Simulation summary

We ran r²SCAN on a pair made of Si at the Hf position and a Hf vacancy in monoclinic HfO2 (in its lowest form at each charge) (remark: the supercell may bias an open shell's anisotropy; not checked against measurements) and found that its rate of change of the formation energy with equibiaxial tensile strain in (001), charge -3, Fermi level at the top of the valence band is -138 meV/% and its formation energy strain slope, uniaxial tension ∥ [100], q = -3, EF − E_VBM = 0 is -156 meV/%.

We ran r²SCAN on Cl on O's site next to a vacancy of O in alpha-Al2O3 in R-3c (in its lowest form at each charge) (remark: the supercell may bias an open shell's anisotropy; not checked against measurements) and found that its rate of change of formation energy with (001) in-plane biaxial tensile strain at charge 0 is -346 meV/%, its minimum ∂E_form/∂ε over orientations, uniaxial tension along [100] with lateral relaxation, charge state 0 is -149 meV/% and its rate of change of the formation energy with uniaxial-stress tensile strain along [100], q = 0, highest value over orientations is -81 meV/%.

We ran r²SCAN on Hg at the Si position in alpha-quartz SiO2 (in its lowest form at each charge) (remark: the supercell may bias an open shell's anisotropy; not checked against measurements) and found that its rate of change of the formation energy with equibiaxial tensile strain in (001), charge -1, Fermi level at the top of the valence band is -123 meV/%, its strain derivative of the defect formation energy for uniaxial stress along [100] (tensile strain positive), charge state -1, EF at the VBM, minimum over defect orientations is -64 meV/% and its max ∂E_form/∂ε for [100] uniaxial stress, tension positive, maximum taken over orientations, charge state q = -1, εF = VBM is -26 meV/%.